Computed values

hydroxylated α-cristobalite SiO₂(101) (single silanols, 4.9 OH/nm²), surface O atom (bonded to H and Si, and to Ga of the adsorbate; donating an H bond to O; 0.2 Å below the adsorbate-free surface's top heavy atom) beside intact adsorbed GaMe3, at a coverage of 0.61/nm² by r2SCAN on r2SCAN+rVV10 geometries => net Bader charge of the oxygen atom in the ground state -1.49 e, atoms-in-molecules (AIM) charge on O with the core vacancy present and its charge counted -0.91 e